Formula; Symmetry; Method; Remark; Result
V₆WGe; Pm-3; WC; -; E_f -0.2 eV per atom
Eu3Bi2; P-3m1; SevenNet-0 (machine-learned potential); -; "C44 7.24 GPa; Poisson's ratio νH in the Hill approximation 0.387; longitudinal wave velocity of the polycrystalline aggregate 2.274 km s⁻¹; vt (polycrystal) 0.977 km s⁻¹; elastic Debye temperature θD 97.39 K"
KVCl₆; R-3; DFT-r2SCAN; doubtful; static εr 15
AgHg2BSe3S; Pmn21; DFT-HSE06; -; ⟨dNN⟩ for Se 2.079 Å
CoAsTe; Pmn2₁; DFT-PBEsol; -; cell volume per atom 18 Å³/atom
SrMg₄S₅; C2/m; DFT-r2SCAN; without LO-TO splitting; ω_max(Γ) 327 cm^-1
MgSnTe2; R-3m; PET-OMAD-S (machine-learned potential); without LO-TO splitting; ω_max(Γ) 242 cm^-1
ScGaAlN₃; Imm2; WC; -; harmonic mean of the directional hole effective masses 0.507 m_0